Compound; Functional; Remark; Electron barrier [eV]; Hole barrier [eV]
P4/mmm NbIr(101) on P-3m1 HfSe2(0001); r2SCAN+rVV10 with HSE06 band edges; this method failed a lab check: a barrier's change between two metals on one substrate; 0.17; 0.83
3C-Ag (100)/orthorhombic RuGa2 (111) Schottky contact; r2SCAN+rVV10 with HSE06 band edges; this method failed a lab check: a barrier's change between two metals on one substrate; 0.94; -0.35